Calculated properties

We ran r²SCAN-D4//ωB97X-D3(BJ) on the gas-phase protolysis W(CH3)6 + HCOOH → W(HCOO)(CH3)5 + CH4 (remark: the same calculation in ωB97M-V missed its lab check on transition metals' reaction enthalpies) and found that its ΔH of reaction at 298 K is -160.2 kJ mol⁻¹.

When an O atom (bonded to 2 Ga at 1.88 to 1.94 Å and 1 Zn at 1.93 Å; 2.9 Å from the defect's centre; 3.5 Å into the amorphous InGaZnO4 from the interface) at an O vacancy with added 2 Cl (charge 0; 1.9 Å into the amorphous InGaZnO4 from the interface) in a stack of amorphous SiO2 on amorphous InGaZnO4 (model 2) is calculated with PBEsol ΔSCF on HSE06 geometries (remark: atoms' shifts narrowly missed their lab check; one small model of the interface; includes a wider rearrangement of the stack), the O 1s chemical shift from the average binding energy in the bulk-like region of the amorphous InGaZnO4 in the absence of the defect is 0.29 eV, the initial-state contribution to the O 1s core-level shift relative to the mean line position inside defect-free amorphous InGaZnO4 is 0.21 eV and the core-hole relaxation contribution to the O 1s chemical shift vs. the defect-free a-InGaZnO4 interior average is 0.08 eV.

We ran DFT-r2SCAN on Zr_In-N_O in c-In2O3 (charge 0, C1 symmetry, local vibrational mode: the only one) (remark: its lab check passed, but had no case like this) and found that its Δω_harm (¹⁴N → ¹⁵N at the defect N) is -16.7 cm⁻¹.

When V_N-Ca_Ga in wurtzite GaN (space group P6_3mc) (energetically preferred configuration in each charge state) is calculated with DFT-HSE06 (remark: not checked against measurements), the lowest eigenvalue of the elastic dipole tensor in charge state 0 (positive for lattice expansion) is 5.4 eV, the P_2 (q = 0), elastic dipole tensor eigenvalue with P_1 ≤ P_2 ≤ P_3 (positive for expansion) is 7.5 eV and the P_1 in the 0 charge state (elastic dipole principal values ordered P_1 ≥ P_2 ≥ P_3, positive for dilatation of the crystal) is 12.7 eV.

We ran DFT-r2SCAN on an O atom (bonded to 1 In, 1 Ga and 1 Zn; 3.74 Å from the defect) at an O vacancy holding one H (charge -1; as H on metal; the missing O was bonded to 1 In, 1 Ga and 1 Zn; nearest metals Ga at 1.5 Å, In at 1.8 Å, Zn at 2.1 Å, In at 3.6 Å and In at 3.6 Å) in amorphous phase of In-Ga-Zn-O with 2:1:1 cation stoichiometry (remark: such values missed their lab check; a learned potential made the glass; it may ionize in a larger cell; metals trap two of the electrons, and in HSE06 such forms are almost never as stable as charge +1) and found that its ¹⁷O quadrupole coupling constant (C_Q) is 4.26 MHz and its EFG asymmetry parameter η is 0.44.

We ran HSE06-D3(BJ)//r²SCAN+rVV10 on the etch step (*N)2(*NH)SiH + HCl(g) → (*N)2(*NH)SiCl + H2(g) (HCl replacing H) on NH2/NH-terminated β-Si3N4(0001) (6.0 NH2/nm², 6.0 NH/nm²) (1.50 nm² slab model) (remark: r2SCAN+rVV10 missed its lab check on barriers; a higher saddle may lie on the way) and found that its transition-state energy minus the sum of the isolated reactant energies is 0.85 eV and its energy barrier for the back reaction from the adsorbed product complex is 1.93 eV.

When a Zn atom (bonded to 4 O; 3.43 Å from the defect) at interstitial H (charge -1; as H on metal; nearest metals Zn at 1.9 Å, In at 1.9 Å, Zn at 1.9 Å, Zn at 3.2 Å and Zn at 3.2 Å) in a-InZnO (In:Zn = 1:2) is calculated with LAK on r²SCAN geometries (remark: such values missed their lab check; a learned potential made the glass; usually not the lowest form at this charge; includes a lasting rearrangement of the glass; the sign means little, as η is near 1), the ⁶⁷Zn NMR quadrupolar coupling parameter C_Q is -10.6 MHz.

When the gas-phase protolysis W(OH)2Cl3 + H2O → W(OH)3Cl2 + HCl is calculated with transition-state theory with Eckart tunneling on PBE0-D3(BJ)//ωB97X-D3(BJ) (remark: the same calculation in ωB97M-V missed its lab check on rates; strong spin-orbit coupling is left out), the base-10 logarithm of the limiting high-pressure rate constant k_∞ in cm³ molecule⁻¹ s⁻¹ at 100 °C is -15.1, the base-10 logarithm of the limiting high-pressure rate constant k_∞ in cm³ molecule⁻¹ s⁻¹ at 200 °C is -14.9, the base-10 logarithm of the limiting high-pressure rate constant k_∞ in cm³ molecule⁻¹ s⁻¹ at 300 °C is -14.7 and the base-10 logarithm of the limiting high-pressure rate constant k_∞ in cm³ molecule⁻¹ s⁻¹ at 400 °C is -14.5.

When an Ag_Pb center in rock salt PbSe is calculated with r²SCAN+rVV10, the Ag–Se nearest-neighbour bond length for charge -1 is 2.83 Å and the distance of the Ag atom from the lattice site, charge -1 is 0.27 Å.

When Ti–O bond cleavage in Ti(OH)2F-OTi(OH)3 (a cluster model of TiO2) by H3PO4 in aqueous solution (3 added explicit waters, c(etchant) = 1 mol/L, via initial addition of the new group to the metal) is calculated with ωB97M-V/SMD//B3LYP-D4 (remark: this method missed its lab check; the vibrations don't confirm a saddle; includes the metal's uptake of water; the metal may hold too few waters; forms with a further bridge, which can be much lower, were left out), the ΔE_el of the Ti–O bond-breaking transition state TS3 vs. separated reactants is -99.1 kJ mol⁻¹.

When H_i-V_B in h-BN (space group P6_3/mmc) (using measured cell parameters, net charge -2) is calculated with DFT-r2SCAN (remark: such values missed their lab check, which had only other elements), the initial-state B 1s core-level binding-energy shift relative to the perfect crystal (single atom 2.3 Å from the defect center, lower value of the 2 inequivalent sites at that distance) is -2.04 eV, the initial-state B 1s core-level shift (CLS, binding-energy scale) from pristine bulk for one atom in the shell 2.3 Å from the defect center, higher in value of the shell's 2 site classes is -1.84 eV, the initial-state B 1s core-level binding energy shift relative to the pristine crystal for an atom 2.4 Å from the defect center is -2.62 eV, the initial-state B 1s core-level binding energy shift relative to the pristine crystal for an atom 2.6 Å from the defect center is -2.59 eV, the initial-state B 1s core-level binding energy shift relative to the pristine crystal for an atom 2.7 Å from the defect center is -1.59 eV and the initial-state B 1s core-level binding energy shift relative to the pristine crystal for an atom 2.8 Å from the defect center is -1.67 eV.

When Ca interstitial at the 90° Shockley partial dislocation in cubic Si (space group Fd-3m) (Burgers vector 1/6⟨112⟩, line along ⟨110⟩, glide plane (111), core structure: glide set, with the single-period reconstruction, one defect per 15.4 Å of line) is calculated with HSE06 on r²SCAN geometries (remark: the same calculation in r2SCAN missed its lab check; the clean core has a lower form, which was corrected for), the binding energy to the dislocation in charge state +2 (positive = attractive) is 2.04 eV and the binding energy to the dislocation in charge state +1 (positive = attractive) is 2.17 eV.

We ran DFT-PBEsol on the band of the bend of OH bonded to Ga and In (the higher in wavenumber of 2 such; one mode per cell) at the reacting site after the step O-Si(SiCl3)Cl2* + H2O → O-Si(SiCl3)Cl(OH)* + HCl (earlier: Si2Cl6 binds at O-H and loses Cl as HCl; SiCl3 = trichlorosilyl) on amorphous InGaZnO4 with 6.9 OH per nm² (1.2 nm² cell) (remark: not checked against measurements; one small patch, and a learned potential made the glass; another conformer than in r2SCAN+rVV10; the product may have lower forms) and found that its IR band intensity per simulation cell (electric field along the surface normal) is 0.1 km/mol.

We ran rev-vdW-DF2 on SiH3CH3 adsorbed on Si-terminated CoSi2(111) precovered with 4.0 (Cp) per nm² (1.49 nm² cell) (remark: this method missed its lab check on clean surfaces; the layer has a lower arrangement that the search missed; the clean surface's cell may differ in width) and found that its ΔΔE_ads vs. clean surface (positive = weaker binding) is -0.07 eV.

When the reaction Cd* + 2 F* + HNMe2(g) → Cd vacancy + CdF(NMe2)(g) + HF(g) at a top Cd atom (originally bonded to 7 F) on CdF2(111) facet (A = 1.50 nm² per surface cell) is calculated with r²SCAN+rVV10 (remark: this method missed its lab check on which materials etch), the overall reaction energy per removed atom is 5.37 eV.

We ran r²SCAN+rVV10 on a lone Mg ad-atom on Ir(111) (remark: this method missed its lab check on metal adatoms) and found that its E_ads (vs. isolated atom, negative = bound) is -2.995 eV.

When Ge on Si's site next to a vacancy of Si in 4H-SiC (space group P63mc) (on the hexagonal site of Si and the hexagonal site of Si, net spin 2 μB at charge 0 and 3 μB at charge -1, in a metastable form at charge 0) is calculated with DFT-r2SCAN (remark: the same atoms are lower as another defect; may be a broken-symmetry spin state; the pair isn't bound at some charges; such values missed their lab check), the energy released on relaxing charge state 0 from the equilibrium geometry of charge state -1 to its own is 0.22 eV, the electron–phonon coupling strength (Huang–Rhys factor) in charge state 0, from the geometry of charge state -1 is 3.1, the ħω_eff, charge state q = 0, along the 0/-1 configuration coordinate is 54 meV, the energy released on relaxing charge state -1 from the equilibrium geometry of charge state 0 to its own is 0.22 eV, the electron–phonon coupling strength (Huang–Rhys factor) in charge state -1, from the geometry of charge state 0 is 3.1 and the ħω_eff, charge state q = -1, along the 0/-1 configuration coordinate is 54 meV.

When the O atom (of those within 4 Å) whose 1s level changes most at an O vacancy (charge 0) in amorphous In-Ga-Zn oxide (In:Ga:Zn = 5:1:6) is calculated with LAK with a full core hole on r²SCAN geometries (remark: such values missed their lab check; a learned potential made the glass; some sites may ionize in a larger cell; some sites include a lasting rearrangement of the glass), the O K-edge XAS centroid (528–548 eV, 1 eV broadening, calibrated to the measured ZnO peak, averaged over the 3 O sites bonded to 2 In, 1 Ga and 1 Zn) is 538.35 eV, the center of gravity of the O K-edge absorption between 528 and 548 eV, averaged over the 5 sites with 1 In and 3 Zn nearest neighbors (1 eV broadening, calibrated against the experimental ZnO peak) is 538.37 eV, the site-averaged O K-edge onset shift ΔE_onset (26 sites, relative to the same atom in the defect-free cell) is -0.17 eV, the change in onset energy of an atom's O K-edge absorption on introducing the defect, lowest of 26 sites is -0.50 eV, the shift in the O K-edge onset energy relative to the same atom in the defect-free structure, highest value among 26 sites is 0.59 eV and the 1σ spread in the O K-edge onset shift across 26 sites is 0.30 eV.

We ran r²SCAN+rVV10 on trigonal SnS2 (space group P-3m1) (1T, uniaxial stress, tensile along [10-10], other stress components fully relaxed) (remark: not checked against measurements; in r2SCAN+rVV10 an instability sets in before the peak) and found that its engineering tensile strain at peak stress is 17.5 %.

When the etch step (*Ge)(*Si)GeCl2 → the surface without it + GeCl2(g) (GeCl2 leaving; once the site has reacted with 1 HCl) on (100) surface of Si0.5Ge0.5 in the 2×1 reconstruction with one Cl at each end of every dimer (at the Ge that starts bonded to Cl at 2.17, Cl at 2.18, Si at 2.41 and Ge at 2.45 Å, whose 2.41 Å bond breaks, whose 2.45 Å bond breaks, 1.22 nm² cell) is calculated with r²SCAN+rVV10 (remark: includes the strain of a crowded layer; its k-points omit Γ, so the gap may be too wide; one random arrangement of the alloy), the computed HOMO–LUMO gap of the thin slab before the step, including surface states is 1.52 eV and the computed thin-slab band gap including surface states after the reaction step and removal of any gaseous product is 0.69 eV.

We ran DFT-r2SCAN on an O atom (of a hydroxyl; neighbours In at 2.19 Å (which has 6 O), In at 2.20 Å (6 O), In at 2.34 Å (4 O); H at 0.974 Å; 0.97 Å from the defect) at interstitial H (charge -1; as a hydroxyl; nearest metals In at 2.5 Å, Ga at 2.6 Å, In at 2.6 Å, In at 2.7 Å and In at 3.3 Å) in a-InGaO (In:Ga = 2:1) (remark: not checked against measurements; a learned potential made the glass; metals trap two of the electrons, and in HSE06 such forms are almost never as stable as charge +1; without the cell's charged background, about 0.2 eV higher per unit of positive charge; with the core hole its sign may differ) and found that its O 1s binding energy shift in the initial-state approximation, relative to the O mean in the pristine film is 0.38 eV and its defect-induced initial-state shift in the O 1s binding energy of the same atom is 0.02 eV.

When gaseous MoOCl(NH2) (name: amidochlorooxomolybdenum) is calculated with binary-encounter-Bethe (BEB) theory on G0W0 levels//ωB97X-D3(BJ) (remark: not checked against measurements; a ground state's spin is unsure), the ⟨σ_ion v⟩ for Maxwellian electrons at kT_e = 2 eV is 3.9e-16 m³/s, the ⟨σ_ion v⟩ for Maxwellian electrons at kT_e = 3 eV is 3e-15 m³/s, the ⟨σ_ion v⟩ for Maxwellian electrons at kT_e = 5 eV is 1.8e-14 m³/s and the ⟨σ_ion v⟩ for Maxwellian electrons at kT_e = 10 eV is 9.2e-14 m³/s.

We ran CCSD(T)//ωB97X-D3(BJ) on the gas-phase dissociative ionization e⁻ + ScCl2(NMe2) → ScCl2⁺ + NMe2 + 2 e⁻ (remark: not checked against measurements) and found that its thermodynamic energy threshold E_thr at 0 K is 11.24 eV.

When N_O-Ag_Zn in zincite (ZnO) (charge -1, spin 1/2, about C3v symmetry, nucleus: O with 4 Zn at 1.98 Å, 5.41 Å from the atom with the most spin) is calculated with r²SCAN on HSE06 geometries, the ¹⁷O quadrupolar coupling constant C_Q is 0.15 MHz and the Voronoi atomic spin population ρ is 0.002 electrons.